First-principles data

InGaZnO4 in the amorphous phase, Zn atom (bonded to 4 O; 3.57 Å from the defect) at an O vacancy holding one H (charge -1; as H on metal; the missing O was bonded to 1 In, 1 Ga and 1 Zn; nearest metals In at 1.5 Å, Ga at 1.6 Å, Ga at 2.6 Å, Ga at 3.5 Å and Ga at 3.6 Å); LAK on r2SCAN geometries (remark: such values missed their lab check; a learned potential made the glass; the structure isn't a minimum in HSE06; metals trap two of the electrons, and in HSE06 such forms are almost never as stable as charge +1); nuclear quadrupole coupling constant C_Q of ⁶⁷Zn: 22.5 MHz